DFT results

We ran r2SCAN ΔSCF on r2SCAN+rVV10 geometries on a Mo atom (in F4Mo; bonded to 4 F, and to 2 O of the surface) of reacted MoF6 (split into F4MoO (with O from the slab, on O and Ti) and 2 × F (on Ti)) on bare r-TiO2(110) (rutile phase) (coverage 0.87 per nm²) (remark: not checked against measurements; other products may be lower; less sure for a transition metal in a compound) and found that its Mo 3d5/2 CLS in the initial-state approximation, relative to Mo bonded to 6 F in an isolated MoF6 molecule is -2.79 eV.
When a Mo atom (bonded to 6 F, and to O of the surface) of intact adsorbed MoF6 on hydroxylated (010) surface of β-Ga2O3 with OH densities of 5.8 nm⁻² (terminal) and 5.8 nm⁻² (bridging) (coverage 0.73 per nm²) is calculated with r2SCAN ΔSCF on r2SCAN+rVV10 geometries (remark: not checked against measurements; at best metastable, as a reacted form is lower; a bond of the surface opens; less sure for a transition metal in a compound), the Mo 3d5/2 CLS in the initial-state approximation, relative to Mo bonded to 6 F in an isolated MoF6 molecule is -0.99 eV.
We ran r2SCAN ΔSCF on r2SCAN+rVV10 geometries on a Mo atom (in C12H31MoN4, which has no bond to the surface; bonded to 4 N) of reacted Mo(NtBu)2(NMe2)2 (turned into C12H31MoN4 (with H from the slab, with no bond to the surface)) on Ru(0001) slab with H adatoms in threefold fcc sites at full monolayer coverage (coverage 0.63 per nm²) (remark: not checked against measurements; other products may be lower; less sure for a transition metal in a compound) and found that its initial-state part of the Mo 3d5/2 shift (relative to Mo bonded to 4 N in gaseous Mo(NtBu)2(NMe2)2, after adding the adsorbate-free surface's work function) is 2.36 eV.